r2SCAN molecular dynamics run on bare InAs(110), recoil ejection of In from the surface, kick along the outward normal to the In atom, which has 3 In-As bonds to the surface and lies 0.72 Å below the highest atom, 1.57 nm² cell at 0 K, one trajectory after a recoil of 6.49 eV finished: magnetic moment within the In's atomic spheres (at 16.28 fs) = 0.00 μB, magnetic moment within the In's atomic spheres (at 33.99 fs) = 0.00 μB, magnetic moment within the In's atomic spheres (at 50.29 fs) = 0.00 μB, magnetic moment within the In's atomic spheres (at 71.73 fs) = 0.09 μB, magnetic moment within the In's atomic spheres (at 94.18 fs) = 0.04 μB, magnetic moment within the In's atomic spheres (at 113.84 fs) = 0.02 μB